DFT results

- clean Si(100)-p(2×2) surface with asymmetric dimers, S atom (bonded to 2 C) of intact adsorbed thiophene, at a coverage of 0.85/nm²: r2SCAN on r2SCAN+rVV10 geometries Bader charge of S (ground state) -0.03 e, Bader charge of S (with the core hole, counting its charge) -0.01 e, adsorbate's gain of Bader electrons with the core hole (which overstates the charge transfer) 0.44
- amorphous Ga-Zn oxide (Ga:Zn = 1:2), Zn atom (bonded to 4 O; 3.71 Å from the defect) at interstitial H (charge -1; as a hydroxyl; nearest metals Ga at 2.3 Å, Ga at 2.5 Å, Ga at 2.6 Å, Zn at 3.1 Å and Zn at 3.1 Å): LAK on r2SCAN geometries (remark: such values missed their lab check; a learned potential made the glass; metals trap two of the electrons, and in HSE06 such forms are almost never as stable as charge +1) quadrupole coupling C_Q of ⁶⁷Zn 15.9 MHz
- aqueous half-reaction [MoOF2(OH)2]⁻ + H2O + e⁻ ⇌ [MoF2(OH)4]²⁻: PBE0-D3(BJ)/SMD//B3LYP-D4 with 12 explicit outer waters (remark: the method's mean absolute error on like measurements is 0.19 V) standard reduction potential vs SHE -0.76 V
- SiO2(101) (α-cristobalite, 4.9 single silanols/nm²), reaction O-SiH2I* + H → O-SiH2* + HI (ligand's removal by a hydrogen atom; following O-H* + SiH2I2 → O-SiH2I* + HI; the grafted Si is bonded to one O of the surface), 1.63 nm² surface cell: HSE06-D3(BJ)//r2SCAN+rVV10 with a CCSD(T) cluster correction (remark: not checked against measurements) reaction energy (from the separated reactants to the separated products) 0.41 eV
- monoclinic IGZO in P2/m, monoclinic, Sn_In defect, Ga and Zn ordered in rows, charge +1, on the In site with 6 O at 2.17 to 2.23 Å, atom: Sn with 6 O at 2.08 to 2.13 Å, part of the defect: PBEsol ΔSCF on r2SCAN geometries (remark: such values missed their lab check, which had only other elements) core-level Sn 3d binding-energy shift (relative to Sn on Ga's site at charge +1) -0.28 eV
- CH2* + O* -> CH* + OH* on Ir (211): harmonic transition-state theory on RPBE//rev-vdW-DF2 log10 of the forward rate constant in s⁻¹ (200 °C, per site at unit coverages) -6.3, log10 of the forward rate constant in s⁻¹ (300 °C, per site at unit coverages) -3.0, log10 of the forward rate constant in s⁻¹ (400 °C, per site at unit coverages) -0.7, log10 of the backward rate constant in s⁻¹ (300 °C, per site at unit coverages) -2.6
- HF adsorbed on graphite(0001), coverage 0.77 per nm², intact: r2SCAN+rVV10 net Bader charge on the adsorbate -0.03 e, work function change on adsorption 0.54 eV
- amorphous In-Ga-Zn oxide (In:Ga:Zn = 5:1:3), 11 O atoms (those within 4 Å of the defect) at an O vacancy (charge +2; the missing O was bonded to 3 In and 1 Ga; nearest metals In at 2.3 Å, In at 2.3 Å, Ga at 2.5 Å, In at 2.6 Å and In at 3.4 Å): r2SCAN meta-GGA (remark: not checked against measurements; a learned potential made the glass; without the cell's charged background, about 0.2 eV higher per unit of positive charge) mean initial-state O 1s binding-energy shift (relative to the same atoms without the defect) 0.19 eV
- cubic silver in Fm-3m, cubic, Ru on Ag's site at the intrinsic stacking fault on (111): r2SCAN meta-GGA Bader charge of Ru (on the site nearest the fault plane) 0.01 e, distance from Ru to its nearest atom (on the site nearest the fault plane) 2.875 Å, Bader charge of Ru (far from the fault) 0.04 e, distance from Ru to its nearest atom (far from the fault) 2.875 Å, relaxation volume (far from the fault) -2.8 Å³
- TiN(001)/a-ZrO2/TiN(001) stack with 5.2 additional O atoms per nm², heterointerface 1: r2SCAN meta-GGA (remark: one small model of the interface; the same calculation in HSE06 failed its lab check) electron barrier from the Fermi level to the oxide's CBM 1.78 eV
- WOCl4 + H2O dissociation channel of the isolated WOCl4(OH2) molecule: B2GP-PLYP-D3(BJ)//ωB97X-D3(BJ) (remark: not checked against measurements) bond dissociation energy at 0 K 0.63 eV
- gas-phase dissociation Zn(OH)(dmap)⁻ → Zn(OH) + dmap⁻, dmap: 1-dimethylamino-2-propoxo: ωB97M-V//ωB97X-D3(BJ) (remark: not checked against measurements; the ion is at best metastable; a dipole-bound anion wouldn't show in this basis) dissociation energy at 0 K 2.26 eV
- B-tantalum pentoxide, Mo_Ta defect: DD-RSH-CAM (remark: a charge may not be stable) lowest stable charge -3 e
- LuPtGa in Pnma, r2SCAN structure, axes b < a < c: LAK ballistic conductance per area (across the (111) plane) 0.540 ×10¹⁵ S/m²
- reaction Ru(C6H6)* + O* → Ru(cyclo[CCHCHCHCHCH])* + OH* on Ru(0001): harmonic transition-state theory on optB88-vdW//rev-vdW-DF2 (remark: the same calculation in rev-vdW-DF2 missed its lab check on barriers) log10 of the forward rate constant in s⁻¹ (200 °C, per site at unit coverages) -6.4, log10 of the forward rate constant in s⁻¹ (300 °C, per site at unit coverages) -3.1, log10 of the forward rate constant in s⁻¹ (400 °C, per site at unit coverages) -0.7, log10 of the backward rate constant in s⁻¹ (300 °C, per site at unit coverages) 3.3
- H adsorbed on clean Cu(110), coverage 2.8 nm⁻², surface unit cell of 0.72 nm²: r2SCAN+rVV10 number of broken back bonds in the cell 0.0